bond cleavage in cyclo[C(CC)CCCHCHCH]* yielding cyclo[CCCCHCHCH]* and C2* on the Ru(10-15) slab by rev-vdW-DF2 (remark: this method missed its lab check) => forward barrier Ea,fwd, referenced to the adsorbed reactant 1.36 eV
the reaction MoH2Cp2* → MoH2(cyclo[CCHCHCHCH])(Cp)* + H* on Mo(321) by optB88-vdW//rev-vdW-DF2 (remark: the same calculation in rev-vdW-DF2 missed its lab check; it probably has a faster way to split) => forward barrier Ea,fwd, referenced to the adsorbed reactant 0.57 eV, apparent activation energy relative to the gas-phase reactant -3.74 eV